DFT results

Compound, Symmetry, System, expt., Functional, Remark, Result
AgCu(100) surface, P4/nmm, 8.5 Å film, -, DFT (r2SCAN), -, density of electronic states g(E) within roughly 0.2 eV on either side of the Fermi level 0.294 states/eV per atom
SrRu2O6, P-31m, "Ir substituting for Ru, 1 in 6", -, TPSS, -, total magnetic moment per cell 1.024 μ_B; highest spin moment of any atom 0.307 μ_B
Ge3SSeTe(010) surface, Cm, 9.9 Å film, -, DFT (LDA), doubtful: it includes the strain energy of another functional's geometry, surface energy σ 0.5 J m-2
CaAl2B2O7, R32, "Sn substituting for Al, 1 in 8", -, DFT (r2SCAN), -, lattice parameter a 4.802 Å; lattice parameter c 23.82 Å; ⟨d⟩ from the doped site to its 4 NNs 2.055 Å; relative change in volume per atom 0.875 %
ScSe, P63/mmc, -, -, DFT (PBEsol), -, density of electronic states g(E) within roughly 0.4 eV on either side of the Fermi level 0.674 states/eV per atom
HfAuAg, P4/nmm, "neutral Hf vacancy defect, 24-atom cell", -, DFT (r2SCAN), -, density of electronic states g(E) within roughly 0.4 eV on either side of the Fermi level 0.492 states/eV per atom
Sc3PdNi2, P4/mmm, -, -, DFT (r2SCAN), -, lattice parameter a 3.184 Å; lattice parameter c 9.670 Å; mass per unit volume 6.074 g/cm^3; mean distance to the closest neighbouring atom 2.747 Å; separation of the closest pair of atoms 2.723 Å
V3Mo2(11-20) surface, R-3m, 4.2 Å film, -, MS-B86bl, -, density of electronic states g(E) within roughly 0.2 eV on either side of the Fermi level 1.569 states/eV per atom
LaPtGe2(001) surface, Cmcm, 6.6 Å film, -, SG4, doubtful: it includes the strain energy of another functional's geometry, surface energy σ 1.2 J m-2
Pd7ZnAs2Te2, I4/mmm, "substitutional Bi on the As site, 1 in 4", -, DFT (PBEsol), -, substitution energy E_sub 0.6 eV
MnIr2Ni6, P-1, -, -, DFT (PBEsol), not the ground state, heat of formation 0.0 eV atom⁻¹
RuCd2C6N6, P-31m, "substitutional Hg on the Cd site, 1 in 6", -, RS-DDH, -, calculated largest spacing between adjacent energy levels near the Fermi level 4.424 eV; calculated E_LUMO − E_HOMO 4.424 eV
InGa6As7, Cm, "neutral Ga vacancy defect (site 5 of 6), 42-atom cell", -, vdW-DF2, "doubtful: the moment doesn't fit the electron count, so bands are partly filled on this k-mesh", total magnetic moment per cell 0.590 μ_B; highest spin moment of any atom 0.090 μ_B
B2 NiMn, Pm-3m, "Al substituting for Mn, 1 in 16", -, DFT (PBEsol), -, density of electronic states g(E) within roughly 0.4 eV on either side of the Fermi level 0.811 states/eV per atom; electron spin polarization in an energy window around E_F -41.11 %; total magnetic moment per cell 63.8 μ_B; highest spin moment of any atom 3.411 μ_B
Au8In, I4/mmm, -, -, DFT (PBEsol), -, density of electronic states g(E) within roughly 0.4 eV on either side of the Fermi level 0.318 states/eV per atom; Γ-point frequency of the computational cell's topmost phonon branch 138.3 cm-1
SrCrMn2F8, Cmmm, "(100) surface, 7.0 Å film", -, r²SCAN+rVV10, not the ground state, highest spin moment of any atom 4.350 μ_B
Ta2NiAl3(10-10) surface, P63/mmc, 4.4 Å film, -, DFT (r2SCAN), -, surface energy σ 2.4 J m-2
Fe2As2TeSe, P-1, -, -, DFT (PBEsol), doubtful, directionally averaged hole effective mass (harmonic mean) 1.158 m_0
rock-salt PbSe, -, "substitutional Ta on the Pb site, 1 in 16", -, MS-PBEl, doubtful: it includes the strain energy of another functional's geometry, substitution energy E_sub 2.4 eV
HfB, Cmcm, -, "HfB (phase not stated): formation enthalpy = -47 kcal/mol, or -1.02 eV/atom (298 K)", MACE-MPA-0 (machine-learned potential), -, heat of formation -0.8 eV atom⁻¹
AgZn2Ga, P4/mmm, -, -, hybrid DFT (HSE06), doubtful, Fermi velocity averaged over the Fermi surface 12.17 10⁵ m/s
ScBi2SbTe6, Pm, "free-standing 2D crystal, 2 layers", -, rVV10, doubtful, electron affinity 5.0 eV
Au2Ag(100) surface, Pnma, 11.6 Å film, -, HISS, -, density of electronic states g(E) within roughly 0.2 eV on either side of the Fermi level 0.255 states/eV per atom
Be2SnGeP4(100) surface, I-4, 13.2 Å film, -, SevenNet-l3i5+D3(BJ) (machine-learned potential), "doubtful: the cells may differ in a second way, such as a distortion that only some of them made, so their differences needn't come from the stated change", surface energy σ 1.0 J m-2
Ta2Mo3S5Se5, Cm, -, -, rev-vdW-DF2, -, calculated band gap 0.0 eV
AgPb2ClBr4(100) surface, C2/m, 5.9 Å film, -, hybrid DFT (HSE06), -, electron affinity 3.4 eV
BaAgSbSe3, P21/m, "(010) surface, 4.2 Å film", -, optB88-vdW, -, ionization potential 4.7 eV
La2Rh4AgSn3, C222, "Sb substituting for Sn (8-fold site), 1 in 9", -, DFT (PBEsol), -, density of electronic states g(E) within roughly 0.4 eV on either side of the Fermi level 0.587 states/eV per atom
Ti2TaMo6, C2/m, "neutral Mo vacancy defect (14-fold site), 27-atom cell", -, SG4, -, density of electronic states g(E) within roughly 0.4 eV on either side of the Fermi level 0.984 states/eV per atom
Sc5Sb4S, I4/mmm, "(110) surface, 11.4 Å film", -, r²SCAN+SOC, -, calculated band gap 0.0 eV
RbLiCdS2, I-4m2, "neutral Li vacancy defect, 25-atom cell", -, DFT (PBEsol), -, calculated largest spacing between adjacent energy levels near the Fermi level 2.011 eV; calculated E_LUMO − E_HOMO 0.000 eV
RhSn2, I4/mcm, "Sc substituting for Sn, 1 in 16", -, DFT (PBEsol), -, density of electronic states g(E) within roughly 0.4 eV on either side of the Fermi level 0.394 states/eV per atom